| Formula | Theory | Remark | Result |
|---|---|---|---|
| GdAlO3(110) with a Re(10-10) overlayer | r2SCAN+rVV10 | - | minimum atom–atom distance between film and substrate 1.98 Å; interface dipole (ID) 1.28 eV |
| ferroelectric orthorhombic HfO2(100) with an Au(111) overlayer, fit 4 | r2SCAN+rVV10 | - | minimum atom–atom distance between film and substrate 2.36 Å; interface dipole (ID) 0.311 eV |
| bilayer with CdCl2 on top of GaS | r2SCAN+rVV10 with HSE06 band edges | this method failed a lab check: barrier for holes | valence band step from CdCl2 to GaS 2.12 eV |
| PtSn(10-11) with a TbZn(110) overlayer, fit 2 | r2SCAN+rVV10 | - | W_sep 3.14 J/m^2; minimum atom–atom distance between film and substrate 2.46 Å; Φ(TbZn) − Φ(PtSn) -1.17 eV |